Calculated properties

PBEsol gives ScGaO3 (R3c) (-1% uniaxial strain along [0001]) an average lateral strain of 0.233 %.
HSE06@PBE gives Cs<sub>3</sub>RbCl<sub>4</sub> (Cmmm) (Cmmm order with 42% unlike pairs) a calculated energy gap of 6.2 eV.
PBEsol gives PdNiGe<sub>2</sub> (Pmc2<sub>1</sub>) (on the lattice of PdNiSi2) a calculated energy gap of 0.0 eV.
PET-OMAD-S (machine-learned potential) gives CdHg<sub>3</sub>S<sub>3</sub>Te (P3m1) a bulk modulus of 52 GPa.
HSE06 predicts that KLaZr2O6 (Pmm2) has a calculated energy gap of 4.9 eV.
PBE gives CsCl-type ruthenium monosilicide (remark: without LO-TO splitting) a top zone-centre optical mode of 222 cm^-1.
PBE0 gives GeSi<sub>7</sub> (P-4m2) (-1% biaxial strain in the (001) plane) a calculated energy gap of 1.7 eV.
PBE gives NiGe (Pnma) (on the lattice of PtGe) a DOS within ~0.4 eV of E<sub>F</sub> of 0.497 states/eV per atom.